DFT results

With r2SCAN, we obtain for Cd4Zn4Te3S5 (Cm, #8) (remark: doubtful: it includes the strain energy of another functional's geometry) a formation energy of -0.70 eV/atom.